DFT results

Compound & Case & Functional & Remark & Result \\
\hline
α-cristobalite SiO$_{2}$(101) slab with single (Q3) silanols at a coverage of 4.9 nm⁻² & Si atom (in a molecule with no bond to the surface; bonded to N and 3 C) of intact adsorbed SiMe3(NMe2), coverage = 0.61/nm2 & r2SCAN ΔSCF on r2SCAN+rVV10 geometries & not checked against measurements & Si 2p3/2 core-level shift (CLS) referenced to Si with one N and 3 C neighbors in the free SiMe3(NMe2) molecule 0.26 eV; initial-state part of the Si 2p3/2 shift (relative to Si bonded to N and 3 C in gaseous SiMe3(NMe2)) 0.89 eV; final-state (screening) part of the Si 2p3/2 shift (relative to Si bonded to N and 3 C in gaseous SiMe3(NMe2)) -0.63 eV \\
clean ($\bar{1}$11)-oriented monoclinic HfO$_{2}$ surface & Si atom (in SiH3; bonded to 3 H, and to 2 Hf of the surface) of reacted Si2H6 (split into SiH3 (on O) and SiH3 (on Hf)), coverage = 0.76/nm2 & PBEsol ΔSCF on r2SCAN+rVV10 geometries & not checked against measurements; other products may be lower & Si 2p3/2 binding energy shift relative to Si bonded to 3 H and Si in gas-phase Si$_{2}$H$_{6}$ -2.05 eV \\
Ru(0001) slab with an ordered (2×2) overlayer of O adatoms in threefold hcp positions (¼ monolayer) & Si atom (bonded to N and 3 C) of intact adsorbed SiMe3(NMe2), coverage = 0.99/nm2 & r2SCAN ΔSCF on r2SCAN+rVV10 geometries & not checked against measurements; the hole is probably overscreened in this small cell & core-level Si 2p3/2 binding-energy shift (relative to Si bonded to N and 3 C in gaseous SiMe3(NMe2), after adding the adsorbate-free surface's work function) 0.01 eV; final-state (screening) part of the Si 2p3/2 shift (relative to Si bonded to N and 3 C in gaseous SiMe3(NMe2), after adding the adsorbate-free surface's work function) -1.70 eV \\
clean (110) surface of RuAl & Si atom (in SiH; bonded to H, and to 2 Ru of the surface) of reacted SiH2I2 (split into SiH (on Ru), H (on Ru), I (on Ru) and I (on Al and Ru)), coverage = 1.00/nm2 & r2SCAN ΔSCF on r2SCAN+rVV10 geometries & not checked against measurements; other products may be lower & work-function-corrected Si 2p3/2 BE shift (adsorbate-free surface Φ added) relative to Si coordinated by 2 H and 2 I in gas-phase SiH$_{2}$I$_{2}$ -4.01 eV; initial-state component of the Si 2p3/2 chemical shift with respect to silicon bonded to 2 hydrogen and 2 iodine atoms in gaseous SiH$_{2}$I$_{2}$, after adding the work function of the surface before adsorption -0.96 eV; final-state (screening) part of the Si 2p3/2 shift (relative to Si bonded to 2 H and 2 I in gaseous SiH2I2, after adding the adsorbate-free surface's work function) -3.05 eV \\
clean (0001)-oriented α-Al$_{2}$O$_{3}$ surface & Si atom (in SiH3; bonded to 3 H, and to O of the surface) of reacted SiH3Cl (split into SiH3 (on O) and Cl (on Al)), coverage = 0.73/nm2 & HSE06 ΔSCF on r2SCAN+rVV10 geometries & not checked against measurements; other products may be lower & ΔE$_{B}$(Si 2p3/2) relative to gaseous SiH$_{3}$Cl (reference Si bound to 3 H and Cl) -1.60 eV \\
clean Cu(111) surface & Si atom (bonded to 2 N and 2 C) of intact adsorbed SiMe2(NMe2)2, coverage = 1.14/nm2 & PBEsol ΔSCF on r2SCAN+rVV10 geometries & not checked against measurements; the hole is probably overscreened in this small cell & core-level Si 2p3/2 binding-energy shift (relative to Si bonded to 2 N and 2 C in gaseous SiMe2(NMe2)2, after adding the adsorbate-free surface's work function) 0.68 eV \\
adsorbate-free Si(100) with buckled Si-Si dimers in a p(2×2) arrangement & Si atom (bonded to 2 H and 2 I) of intact adsorbed SiH2I2, coverage = 0.85/nm2 & r2SCAN ΔSCF on r2SCAN+rVV10 geometries & not checked against measurements; at best metastable, as a reacted form is lower; less sure, as electrons probably drifted into a level that the hole pulls down & Si 2p3/2 core-level shift (CLS) referenced to Si with 2 H and 2 I neighbors in the free SiH$_{2}$I$_{2}$ molecule -1.11 eV; Si 2p3/2 binding energy shift due to final-state effects (reference: Si attached to 2 H and 2 I in an isolated SiH$_{2}$I$_{2}$ molecule) -1.98 eV \\